Computed values

Q: What does HSE06 on r2SCAN geometries give for an In atom (bonded to 4 O and 1 H; to 5 O without the defect; 2.12 Å from the defect) at an O vacancy holding one H (charge +1; as H on metal; the missing O was bonded to 1 In, 1 Ga and 2 Zn; nearest metals Ga at 1.8 Å, Zn at 1.9 Å, In at 2.4 Å, Zn at 2.6 Å and Ga at 3.6 Å) in a-InGaZnO (In:Ga:Zn = 1:3:2) (remark: such values missed their lab check, which had only other elements; a learned potential made the glass)?
A: The ¹¹⁵In C_Q is -230 MHz.

Task: estimate the PBEsol + Boltzmann transport result for Os2Al3-type Ru2Al3(110) roughened by a half-monolayer strip of its own atoms between two straight steps (step-step distance approx. 14.3 Å, in-plane cell area 124 Å²) (remark: the same calculation in r2SCAN missed its lab check on pure metals).
Answer: diffuse scattering fraction 1 - p (0 for specular scattering) 0.810, resistivity increase due to surface scattering times film thickness, per surface, for thick films, averaged over the direction of current flow 40.09 μΩ cm nm, excess resistivity–thickness product per surface in the thick-film limit, with current along the [1-10] step edges 18.27 μΩ cm nm and Δρ·d per surface (thick-film limit, current along [001], across the steps) 61.84 μΩ cm nm

Q: What does rev-vdW-DF2//r2SCAN+rVV10 give for the reaction Hf* + Cl* + H(Me2amd)(g) → Hf(Me2amd)* + HCl(g) (Me2amd = N,N'-dimethylacetamidinate) at a top Hf atom (originally bonded to 4 O and 3 Cl) on Cl-terminated m-HfO₂(-111) (9.2 Cl nm⁻²) (surface area of 1.31 nm² per cell) (remark: not checked against measurements; includes the strain of a crowded layer; may include a rearrangement of the surface)?
A: The reaction energy of the ligand's uptake is -1.08 eV.

Task: estimate the HSE06 ΔSCF on r2SCAN+rVV10 geometries result for a C atom (in C7H11NZr; bonded to H, 2 C and Zr; one of 5 alike) of the adsorbed product of the step O-Zr(C5H5)(NMe2)2* + H → O-Zr(C5H5)(NMe2)* + HNMe2 (earlier: ZrCp(NMe2)3 binds at O-H and loses NMe2 as HNMe2) on low-cristobalite SiO₂ (101) facet terminated by single silanols at 4.9/nm² (coverage 0.61 × 10¹⁴ cm⁻²) (remark: its lab check passed, but had no case like this; the product may have lower forms).
Answer: C 1s XPS peak position on a binding-energy scale zeroed at the adsorbate-free surface's vacuum level and calibrated with one measured line 289.80 eV

Q: What does ωB97M-V without VV10//ωB97X-D3(BJ) give for gaseous In(NCO) (name: (isocyanato)indium) (remark: not checked against measurements)?
A: The mean static electronic polarizability volume α′ is 9.57 Å³.

Q: What does PBEsol ΔSCF on r2SCAN geometries give for Ge on Ga's site next to interstitial O in beta-Ga2O3 (C2/m) (charge -1, on the Ga site with 4 O at 1.84 to 1.87 Å, atom: Ga with 5 O at 1.87 to 1.95 Å, 1.9 Å from the defect) (remark: such values missed their lab check, which had only other elements)?
A: The Ga 2p XPS chemical shift vs. the equivalent site in the defect-free crystal is -0.76 eV and the Ga 2p core-level binding energy shift relative to the average over Ga sites in the perfect crystal is -0.69 eV.

Task: estimate the r2SCAN+rVV10 result for perovskite SrTiO3 with 4 Ca for Sr in 8 formula units (one quasi-random cell, (001) film clamped to the lattice of SrRuO3, space group Pm) (remark: not checked against measurements; for one orientation of the dopants).
Answer: average length of the bonds to strontium 2.686 Å, shortest Sr–X bond (X = any bonded atom) 2.472 Å, Sr effective coordination number 10.3, maximum Sr displacement from the ideal position 0.13 Å, average length of the bonds to calcium 2.511 Å and shortest Ca–X bond (X = any bonded atom) 2.373 Å

Q: What does HSE give for C_O in a stack of (010)-oriented m-HfO₂ between (001)-oriented TiN electrodes with an O excess of 3.7 nm⁻² (d = 2.2 Å from the electrode's outermost plane, interface 1, 2 Hf + 1 Ti coordination, 9.4×10¹³ cm^-2) (remark: one site in one model; only its sign was checked against measurements)?
A: The change in the barrier to electrons at the gate electrode (positive when the effective work function goes up) is 0.30 eV.

Q: What does B3LYP-D4/C-PCM give for the fourth transition state in the aqueous cleavage of the Ge-Ge bond of GeHF2-GeH3 (a cluster model of germanium) by HF2⁻ (3 further explicit waters, etchant at 1 mol/L, associative path; at this point: 2 H transfers)?
A: The Ge–Ge distance to the leaving group is 4.388 Å and the imaginary frequency (absolute value) is 180 cm⁻¹.

Task: estimate the HSE06+D3(BJ)//r2SCAN+rVV10 result for monolayer 1T-HfS2 (remark: a thin slab's edges, which may be those of its other face).
Answer: valence band maximum relative to the vacuum level -7.02 eV and conduction band minimum relative to the vacuum level -4.89 eV

Q: What does B3LYP-D4/C-PCM with no outer waters give for aqueous [Y(NH3)(OH)(H2O)6]²⁺ (dodecahedral, singlet)?
A: The O–H distance for the bond involving the most positive hydrogen atom is 0.971 Å, the zero-point energy correction is 507.4 kJ mol⁻¹ and the CN(Y) is 8.

Task: estimate the HSE06 on r2SCAN geometries result for an In atom (bonded to 5 O; to 6 O without the defect; 3.89 Å from the defect) at an O vacancy (charge +2; the missing O was bonded to 2 In and 1 Ga; nearest metals Ga at 1.9 Å, In at 2.2 Å, In at 2.2 Å, In at 3.4 Å and In at 3.8 Å) in a-InGaZnO (In:Ga:Zn = 3:1:1) (remark: such values missed their lab check, which had only other elements; a learned potential made the glass; includes a lasting rearrangement of the glass).
Answer: ¹¹⁵In C_Q -337 MHz